- MnFeNi4GaSi (P4mm, tetragonal), 2 + 2 superlattice: DFT (r2SCAN) (remark: doubtful: it relaxed to a cell whose proportions differ from the given one's by over 8%) N(E) within ~0.4 eV of EF 0.585 states/eV per atom, spin polarisation near the Fermi level -39.42 %, largest local spin magnetic moment μ_spin 3.772 μB
- SrNiRuSiGe (P-4m2, tetragonal), 2 + 2 superlattice: DFT (r2SCAN) (remark: doubtful: the k-mesh, or the interpolation on it, may be too coarse) N(E) within ~0.4 eV of EF 0.427 states/eV per atom
- TaNbSe2S2 (Pm, monoclinic), 2 + 2 superlattice: rev-vdW-DF2 N(E) within ~0.4 eV of EF 0.504 states/eV per atom
- RuWO4 (Cmmm, orthorhombic), 1 + 1 superlattice: DFT (LDA) N(E) within ~0.4 eV of EF 0.509 states/eV per atom
- TaTiNbMo3 (P2/c), 2 + 2 superlattice: DFT-PBEsol N(E) within ~0.4 eV of EF 0.960 states/eV per atom
- V4PdIn (Cmmm, orthorhombic): DFT (r2SCAN) N(E) within ~0.4 eV of EF 0.862 states/eV per atom
- Ag2Sb2TeSe (P21/c), 2 + 2 superlattice: DFT-PBEsol N(E) within ~0.4 eV of EF 0.137 states/eV per atom
- MoNi3Cu2Pd2 (Pmm2), 1 + 1 superlattice: DFT (r2SCAN) N(E) within ~0.4 eV of EF 0.995 states/eV per atom
- Pt2CuIn (I4/mmm, tetragonal): DFT-PBEsol N(E) within ~0.4 eV of EF 0.285 states/eV per atom
- Ni2GaSnAl (P2/c, monoclinic), 2 + 2 superlattice: DFT (r2SCAN) N(E) within ~0.4 eV of EF 0.234 states/eV per atom
- antimony (I4_1/amd, tetragonal): DFT (r2SCAN) N(E) within ~0.4 eV of EF 0.530 states/eV per atom
- AuCuCoSn (Pmmm, orthorhombic): DFT-PBEsol N(E) within ~0.4 eV of EF 0.623 states/eV per atom, G_Hill 51.02 GPa, E_Hill 138.6 GPa, highest zone-center phonon frequency of the computed cell 213.9 cm-1, Poisson's ratio (Voigt–Reuss–Hill average) 0.359, longitudinal sound velocity vl (polycrystalline) 4.304 km/s
- Sc3ZnN (Pm-3m, cubic): DFT-PBEsol N(E) within ~0.4 eV of EF 0.892 states/eV per atom, G_Hill 81.95 GPa, E_Hill 198.2 GPa, stiffness matrix element C11 221.2 GPa, stiffness matrix element C12 59.67 GPa, stiffness matrix element C44 82.74 GPa
- Ru2Co2Cu2AlGa (P4mm, tetragonal), 2 + 2 superlattice: hybrid DFT (HSE06) (remark: doubtful: the cell isn't fully relaxed) N(E) within ~0.4 eV of EF 0.375 states/eV per atom, spin polarisation near the Fermi level -38.45 %, largest local spin magnetic moment μ_spin 1.883 μB
- TaNb2SiGe (Pmc21), 4 + 4 superlattice: DFT (r2SCAN) N(E) within ~0.4 eV of EF 0.505 states/eV per atom
- NiZn3 (I4/mmm, tetragonal): optB88-vdW N(E) within ~0.4 eV of EF 0.295 states/eV per atom
- Ba2CuO3 (Immm, orthorhombic): r2SCAN+rVV10 N(E) within ~0.4 eV of EF 0.121 states/eV per atom
- CaAuBi (P6_3mc, hexagonal): DFT (LDA) N(E) within ~0.4 eV of EF 0.269 states/eV per atom
- Zn2CrWN4 (P3m1), 1 + 1 superlattice: hybrid DFT (HSE06) N(E) within ~0.4 eV of EF 0.048 states/eV per atom
- CdHgS2 (P4/mmm, tetragonal), 1 + 1 superlattice: r2SCAN+SOC N(E) within ~0.4 eV of EF 0.218 states/eV per atom
- NiAs-type IrSn: DFT (LDA) N(E) within ~0.4 eV of EF 0.444 states/eV per atom
- Nb2B3 (Cmcm, orthorhombic): LAK N(E) within ~0.4 eV of EF 0.271 states/eV per atom
- Na2TiAlTe4 (P-3m1, trigonal), 2 + 2 superlattice: DFT (r2SCAN) N(E) within ~0.4 eV of EF 0.306 states/eV per atom, spin polarisation near the Fermi level 87.45 %, largest local spin magnetic moment μ_spin 0.935 μB
- TaTi (P-3m1), 4 + 4 superlattice: vdW-DF3-opt1 N(E) within ~0.4 eV of EF 1.350 states/eV per atom